derived from the RPA on a second structure type (on r2SCAN's orbitals) predicts that wurtzite GaAs [P6_3mc, hexagonal] has an absolute RPA energy difference from the rock-salt form of 392 meV per atom.